Computed values

PBE+D3(BJ) predicts that Pt3SSe5 (P3m1) (-1.5% biaxial strain in the (0001) plane) has an a-axis lattice constant of 3.685 Å, a c-axis length of 14.65 Å, a ρ of 9.758 g/cc, a mean NN distance of 2.491 Å, a minimum first-shell distance around Pt of 2.435 Å and a maximum distance from Pt to its first-shell neighbors of 2.509 Å.
TPSS gives germanium diselenide (P$\bar{3}$m1) a D(E) averaged from about 0.2 eV below to about 0.2 eV above E$_F$ of 0.272 states/eV per atom and a mean Fermi velocity ⟨v$_F$⟩ of 3.315 10⁵ m/s.
SCAN predicts that ScVZn$_2$ (P4/mmm) (spin-paired calculation) has a D(E) averaged from about 0.4 eV below to about 0.4 eV above E$_F$ of 0.744 states/eV per atom and an energy relative to the ferromagnetically initialized configuration of 346.9 meV per V atom.
PET-OMat-S (machine-learned potential) gives C$_2$Si$_3$ (R$\bar{3}$m) (remark: without LO-TO splitting) a top zone-centre optical mode of 1047 1/cm.
PBEsol predicts that lead zirconate (Amm2) has a wavenumber of the lowest-lying optical phonon at the Brillouin zone centre (negative if imaginary) of -69.70 1/cm.
AM05 gives zinc-blende Si$_{0.5}$Ge$_{0.5}$ (F$\bar{4}$3m) an average volume per atom of 21.5 Å3/atom.
LDA gives HgBa$_2$CuO$_4$ (P4/mmm) (+1.5% equibiaxial strain in (001)) a lattice strain perpendicular to the (001) planes of -1.161 %.
PBEsol predicts that HfTi$_2$Ni$_2$Si$_3$ (Pm) (+2% equibiaxial strain in (001)) has an a-axis lattice constant of 4.703 Å, a lattice parameter b of 3.751 Å, a c-axis length of 6.514 Å, a ρ of 6.931 g/cc, a mean NN distance of 2.374 Å and a minimum first-shell distance around Si of 2.267 Å.
PBE predicts that TiMoN$_2$ (P$\bar{6}$m2) (at a pressure of 6 GPa) has an a-axis lattice constant of 2.850 Å, a c-axis length of 5.550 Å, a ρ of 7.311 g/cc, a mean NN distance of 2.144 Å, a minimum first-shell distance around Mo of 2.136 Å and a maximum distance from Mo to its first-shell neighbors of 2.136 Å.
PBE gives MoSiC2 (Ima2) a ρ of 5.222 g/cc, a mean NN distance of 1.931 Å, an a-axis lattice constant of 6.346 Å, a lattice parameter b of 6.621 Å and a c-axis length of 8.964 Å.
r2SCAN gives ordered VGe$_{0.25}$Sn$_{0.75}$ (Cm) an average distance from the V site to its 4 nearest neighbors of 2.525 Å.
AM05 predicts that NbVN$_2$ (P3m1) has a D(E) averaged from about 0.2 eV below to about 0.2 eV above E$_F$ of 0.380 states/eV per atom.